DFT results

At the revTPSS level, YZrN2 [R-3m, rhombohedral] shows a net magnetic moment of 0.0 μB/atom.